With MS0, we obtain for the (100) surface of IrRh in Pmmn (12.1 Å film) a work function Φ of 4.7 eV.
With DFT (LDA), we obtain for a neutral Mg-on-P antisite in a sheet of CaMgP2Se6 (supercell size: 30 atoms) (remark: doubtful) a work function Φ of 6.1 eV.